Simulation summary

## ordered W0.5Mo0.5SSe (Pmn2_1), substitutional Sc impurity at the W site, 1 in 4
DFT (r2SCAN) results
remark: doubtful: it includes the strain energy of another functional's geometry
ΔE_sub: -0.3 eV

## CsRb2IrO4 (I-4m2), substitutional S impurity at the O site, 1 in 16
DFT (r2SCAN) results
ΔE_sub: 1.9 eV

## Sc2In3GaN6 (P3m1), substitutional Ge impurity at the In site (site 1 of 3), 1 in 9
hybrid DFT (HSE06) results
remark: doubtful: it includes the strain energy of another functional's geometry
ΔE_sub: 1.5 eV

## YTa3N6 (P2_1/m), substitutional As impurity at the N site (site 6 of 6), 1 in 24
DFT (PBEsol) results
remark: doubtful: the cell isn't fully relaxed
ΔE_sub: 4.7 eV

## LaY2In9 (P4/mmm), Zr substituting for Y, 1 in 4
DFT (r2SCAN) results
ΔE_sub: 1.0 eV

## RbFeSe2 (C2/c), Cl substituting for Se, 1 in 16
DFT (PBEsol) results
remark: doubtful
ΔE_sub: -0.5 eV

## Mo3VS6Se2 (Imm2), substitutional Te impurity at the Se site, 1 in 4
rVV10 results
ΔE_sub: 0.7 eV

## Ta3B4 (Immm), substitutional Pb impurity at the Ta site (7-fold site), 1 in 15
DFT (PBEsol) results
ΔE_sub: 7.1 eV

## ordered Mg0.75Zn0.25O (P-43m), substitutional Ga impurity at the Zn site, 1 in 4
PET-OMat-S+D3(BJ) (machine-learned potential) results
ΔE_sub: 0.0 eV

## Pd2Au5Zn (Pbam), substitutional Pt impurity at the Au site (site 3 of 3), 1 in 20
MACE-MPA-0 (machine-learned potential) results
ΔE_sub: 0.1 eV

## NaCl-type RbBr, substitutional I impurity at the Br site, 1 in 16
WC results
remark: doubtful: it includes the strain energy of another functional's geometry
ΔE_sub: 0.5 eV

## cubic inverse perovskite Ca3GeO, substitutional Cl impurity at the O site, 1 in 8
SCAN results
remark: doubtful: it includes the strain energy of another functional's geometry
ΔE_sub: 5.1 eV